According to SevenNet-l3i5+D3(BJ) (machine-learned potential), BaSrZr₂O₆ in Imm2 (biaxially strained by -2% in the (010) plane) has a volume per atom of 14.2 Å³ per atom.